{"compound": "amorphous 3:2:1 indium-gallium-zinc oxide", "system": "24 Ga atoms, defect-free, melt-quenched sample 3", "method": "HSE06 on r2SCAN geometries", "remark": "such values missed their lab check; a learned potential made the glass", "absolute gallium-71 quadrupolar coupling C_Q averaged over all gallium atoms [MHz]": 17.0, "mean absolute value of C_Q (eQV_zz/h) for ⁷¹Ga in the 14 GaO4 units [MHz]": 17.7, "mean absolute value of C_Q (eQV_zz/h) for ⁷¹Ga in the 10 GaO5 units [MHz]": 16.1}
{"compound": "amorphous 2:3:1 indium-gallium-zinc oxide", "system": "36 Ga atoms, defect-free, melt-quenched sample 4", "method": "HSE06 on r2SCAN geometries", "remark": "such values missed their lab check; a learned potential made the glass", "absolute gallium-71 quadrupolar coupling C_Q averaged over all gallium atoms [MHz]": 14.1, "mean absolute value of C_Q (eQV_zz/h) for ⁷¹Ga in the 24 GaO4 units [MHz]": 14.3, "mean absolute value of C_Q (eQV_zz/h) for ⁷¹Ga in the 10 GaO5 units [MHz]": 14.1}